Calculated properties

## CsSc2F7 [Cmmm]
r²SCAN results
static dielectric constant: 9.1

## Y$_3$As$_2$Bi [P$\bar{3}$m1], -1.6% equibiaxial strain in (0001)
r²SCAN results
lattice constant a: 4.140 Å
lattice constant c: 10.62 Å
density: 6.586 g/cm³
mean distance to the nearest neighbour: 2.936 Å
shortest distance from Bi to its first shell of neighbours: 3.116 Å
longest distance from Bi to its first shell of neighbours: 3.116 Å

## AgAu$_5$Cd$_2$ [I4/mmm], lattice parameters set to AgAu$_5$In$_2$ values
SOGGA results
density of states within about 0.2 eV of the Fermi level: 0.305 states/eV per atom

## LaRhP [P$\bar{6}$m2]
r²SCAN results
resistivity times mean free path, ρλ (in the basal plane): 9.891 10⁻¹⁶ Ω m²
resistivity times mean free path, ρλ (along c): 48.69 10⁻¹⁶ Ω m²

## Na$_2$BaSiSe$_4$ [I$\bar{4}$2m]
r²SCAN results
remark: without LO-TO splitting
highest zone-center phonon: 407 cm⁻¹

## SrSbH [R3m]
HSE06 results
calculated band gap: 0.88 eV

## CaNi2Si [Pmmn], on the lattice of BaNi2Si
vdW-DF-cx results
density of states within about 0.2 eV of the Fermi level: 0.486 states/eV per atom

## Zn4S3Se [P-4m2]
r2SCAN+D3(BJ) results
static dielectric constant: 8.6

## ScAuO2 [R-3m]
OFR2 results
calculated band gap: 1.94 eV

## K$_2$TaBiO$_6$ [Fm$\bar{3}$m]
r²SCAN results
remark: without LO-TO splitting
highest zone-center phonon: 839 cm⁻¹

## Ni3N [P6322], +2.4% biaxial strain in the (10-10) plane, other dimensions held
PBEsol results
remark: without LO-TO splitting
highest zone-center phonon: 608 cm⁻¹

## Hf$_2$InN [P6$_3$/mmc]
r²SCAN results
lattice constant a: 3.233 Å
lattice constant c: 14.79 Å
density: 12.05 g/cm³
mean distance to the nearest neighbour: 2.454 Å
shortest distance from In to another atom: 3.079 Å
experiment: c = 14.74 Å (Cr2AlC type)